1. P-4m2 phase of Si3Ge with carbon substituted for 6.25% of its germanium atoms (7.5×10²⁰ dopants per cm³), ordered alloy, periodic dopants in charge state q = 0, undoped lattice parameters from r2SCAN, w/o SOC: LAK on r2SCAN geometries (remark: not checked against measurements) calculated host bandgap before doping 0.929 eV, calculated minimum filled-to-empty band gap E_gap of the doped material across the Brillouin-zone sampling points 0.955 eV
2. P-doped 2H-WS2 (P63/mmc, 6.25% of S sites substituted, 2.3×10²¹ cm⁻³), layered bulk, neutral dopants in a periodic supercell, undoped r2SCAN+rVV10 lattice parameters, without SOC: TASK on r2SCAN+rVV10 geometries (remark: not checked against measurements) calculated host bandgap before doping 1.374 eV
3. 4H-SiC:Ga (P63mc, [Ga] = 3.0×10²¹ cm⁻³, 6.25% of Si sites), periodic supercell, dopant charge state q = 0, h site next to 4 C, undoped r2SCAN cell parameters, site point group 3m, SOC not included: HSE06 on r2SCAN geometries (remark: not checked against measurements) calculated host bandgap before doping 3.137 eV
4. GaN (P63mc) with O on 1.39% of the N sites (6.1×10²⁰ cm⁻³), periodic array of neutral dopants, at the undoped r2SCAN lattice, no spin-orbit coupling: TASK on r2SCAN geometries (remark: not checked against measurements) calculated host bandgap before doping 2.982 eV
5. diamond-structure Si (Fd-3m) in which Al replaces 1.56% of the atoms (N_Al = 7.7×10²⁰ cm⁻³), neutral dopants in a periodic supercell, undoped r2SCAN lattice parameters, without SOC: LAK on r2SCAN geometries (remark: not checked against measurements) calculated host bandgap before doping 1.137 eV
6. InAs (F-43m) with Al on 6.25% of the In sites (1.1×10²¹ cm⁻³), periodic array of neutral dopants, at the undoped r2SCAN+rVV10 lattice, no spin-orbit coupling: LAK on r2SCAN geometries (remark: not checked against measurements) calculated host bandgap before doping 0.589 eV, calculated minimum filled-to-empty band gap E_gap of the doped material across the Brillouin-zone sampling points 0.639 eV
7. heavily nitrogen-doped Si3Ge (P-4m2) with 4.17% silicon-site substitution (1.5×10²¹ cm⁻³), ordered alloy, periodic array of neutral dopants, site beside 4 Si, at the undoped r2SCAN lattice, site symmetry m, no spin-orbit coupling: HSE06 on r2SCAN geometries (remark: not checked against measurements) calculated host bandgap before doping 0.905 eV
8. Be-substituted GaN (P63mc, Ga-site dopant fraction 1.39%, dopant density 6.1×10²⁰ cm⁻³), neutral dopants in a periodic supercell, undoped r2SCAN lattice parameters, without SOC: LAK on r2SCAN geometries (remark: not checked against measurements) calculated host bandgap before doping 2.699 eV